Calculated properties

[HSE06] Au7Ag6 (space group R-3m), (10-11) surface, 9.3 Å film (remark: doubtful: it includes the strain energy of another functional's geometry): surface energy = 0.76 J/m²